Computed values

crystal	symmetry	system	theory	workfunction [eV]
(120)-oriented AlMn2O6 surface	Pbcn	-	r2SCAN	7.0
(101)-oriented GaCo3FeTi2Ge surface	P4/nmm	-	r2SCAN	3.9
(310)-oriented half-Heusler SnGaLi surface	-	-	r2SCAN	3.8
(331)-oriented AlRu2Si surface	Fm-3m	-	r2SCAN	4.6
Pr3NiTe	P21/m	(001) surface, no spin	r²SCAN+rVV10	2.6
(11-20)-oriented In2Pd2Rh3Li3 surface	R-3m	-	r2SCAN	4.2
(11-20)-oriented Sn5Ga3Cu3Ir8Ta8 surface	R3m	-	r2SCAN	4.5
(111)-oriented WEr4N4 surface	P4/nmm	-	r2SCAN	2.8
TaPtGa	F-43m	(210) surface	PBEsol	4.5
(010)-oriented V9Ti2Se16 surface	P-1	-	PBEsol	5.0
(110)-oriented Al3Co surface	Pnma	spin-paired calculation	r2SCAN	4.3
(0001)-oriented ZrHf2CaN4 surface	R-3m	-	r2SCAN	3.3
(10-10)-oriented Ga3Th surface	P6_3/mmc	-	r2SCAN	3.0
(100)-oriented Nb4Ru3O14 surface	P4_2/mnm	-	r2SCAN	5.8
(110)-oriented austenitic GaMnNi2 surface	-	-	r2SCAN	4.7
(100)-oriented ZnPt4 surface	I4/m	-	r2SCAN	5.2
(01-11)-oriented Al2HfGe2 surface	P-3m1	-	r2SCAN	4.3
(110)-oriented Ir8Sc7Cu15O30 surface	C2/m	-	r2SCAN	4.7
(100)-oriented Cu3S2 surface	P-42_1m	-	r2SCAN	5.2
(211)-oriented InCa3O surface	Pm-3m	-	r2SCAN	2.8
(0001)-oriented Ga3CdY2Ge surface	P-3m1	-	PBEsol	3.7
NiInSb2	I-42d	(110) surface, no spin	r²SCAN+rVV10	4.4
(041)-oriented Sn2GaY surface	Cmcm	-	r2SCAN	3.4
(021)-oriented Ir2Ru3V surface	Cmcm	-	r2SCAN	5.0